compound & method & nearest-neighbor Pd distance at the lowest-energy site [Å] & height above the topmost atom of the clean surface at the most stable adsorption site [Å] & Bader charge q in the most favorable site [e] & unsigned Hirshfeld spin moment of the adatom in its ground-state adsorption site [μB] \\
\hline
one adsorbed Rh atom on an Pd(100) substrate & GGA-PBEsol & 2.51 & 1.54 & 0.10 & 1.03 \\